Crystal & Space group & Case & Theory & Isotropic part of the ¹⁷O hyperfine tensor [MHz] & Anisotropic part b of the ¹⁷O hyperfine interaction (A∥ = a_iso + 2b) [MHz] & e²qQ/h for ¹⁷O [MHz] & Quadrupolar asymmetry parameter ηQ & Voronoi spin population of the atom [electrons] & Site-projected net spin of s character (PAW sphere) [electrons] \\
\hline
monoclinic ZrO2 & P2_1/c, #14 & La dopant on a Zr site complexed with an O-site vacancy (La_Zr–V_O), charge 0, spin 1/2, on the O site with 3 Zr at a mean 2.09 Å, about C1 symmetry, nucleus: O with 3 Zr at 2.09 to 2.16 Å and 1 La at 3.13 Å, 4.63 Å from the atom with the most spin & HSE & -5.74 & -2.09 & -1.14 & 0.71 & 0.035 & 0.001 \\